DFT results

| compound | theory | remark | decadic logarithm of the forward rate coefficient in s⁻¹ at 200 °C | decadic logarithm of the forward rate coefficient in s⁻¹ at 300 °C | decadic logarithm of the forward rate coefficient in s⁻¹ at 400 °C | log10 of the reverse reaction rate per site in s⁻¹ at unit coverages and 300 °C |
|---|---|---|---|---|---|---|
| splitting of surface-bound PH into adsorbed hydrogen and phosphorus atoms on Al/Rh-terminated RhAl(110) | harmonic transition-state theory on r2SCAN+rVV10//rev-vdW-DF2 | the same calculation in rev-vdW-DF2 missed its lab check on barriers | 11.0 | 11.4 | 11.7 | 8.3 |
| *CH3C(CH)OH → *CH2C(CH)OH + *H over Ru(10-15) | harmonic transition-state theory on optB88-vdW//rev-vdW-DF2 | the same calculation in rev-vdW-DF2 missed its lab check on barriers | 7.0 | 8.0 | 8.7 | 5.0 |